Computed values

compound  space group  theory  abs. cross section per particle volume (small sphere in water, 400–700 nm) [μm²/μm³]  abs. cross section per particle volume (small sphere in water, 700–1350 nm) [μm²/μm³]
HfTi3As2  I4mm  r²SCAN  17  5.0
Sb  Pm-3m  r2SCAN+rVV10  2.7  0.82
Ba₂CaPd₄Bi₃  P-4m2, no. 115  r2SCAN+rVV10  20  7.6
Ru2ZnSi2  P4/mbm  r²SCAN  14  8.3
Sc₂HfP₃  C2/m, no. 12  r²SCAN  12  12
Ba2Sr3In5Sn  P-6m2  r²SCAN  19  4.7
La₂PtSn₃  Cm, no. 8  r²SCAN  14  4.8
BaSrPt₂Ga₄  Amm2, no. 38  r²SCAN  25  6.1
Zr₂AuZn₂  P4/mbm, no. 127  r²SCAN  16  5.7
La₂Rh₄Ge₃Sb  P-4m2, no. 115  r²SCAN  19  6.3
MnCoRuAl  F-43m, no. 216  r²SCAN  9.3  4.5
MgCoNiSn  F-43m  r²SCAN  17  9.6
Pd₂Ag₃Au₄  C2/m, no. 12  r²SCAN  25  5.3
MgHfIr2  Fm-3m  r²SCAN  19  3.3
CuZr₂Se₄  Fd-3m, no. 227  r²SCAN  17  5.1
CaPdSn₄  P2₁/m, no. 11  r²SCAN  14  3.3
Ca₂Ru₂C₃  P2₁/c, no. 14  r²SCAN  15  5.9
SrRhIn₂Al₂  Pmma, no. 51  r²SCAN  12  4.7
ZrV₄W  F-43m, no. 216  r²SCAN  9.9  3.1
Ag₂SbS₃  Immm, no. 71  r²SCAN  10  9.8
ScPd₅Cu₂  Pbam, no. 55  r²SCAN  16  4.1
Ca₂Zn₅Sn  Cmcm, no. 63  r²SCAN  19  5.3
Ta4Ir5Al  Pmmm  r²SCAN  10  7.0
Sc₃Ga₂  P4/mbm, no. 127  r²SCAN  24  5.4
Mg₈AgAl₂  Immm, no. 71  r²SCAN  6.9  2.5
La2Pt4Si3Sb  P-4m2  r²SCAN  20  7.7
Co₃Ir₂  C2/m, no. 12  r²SCAN  9.7  3.6
La6Ir2Se3S  C2/m  r2SCAN+rVV10  7.7  13
Zr₅FeRh₂  Pbam, no. 55  r²SCAN  11  4.5
CaLa₂Ag₆  P6/mmm, no. 191  r²SCAN  36  4.6
Ca₄Al₃Si  Pmm2, no. 25  r²SCAN  23  7.3
Ce₂ONSe  P3m1, no. 156  r²SCAN  8.5  1.0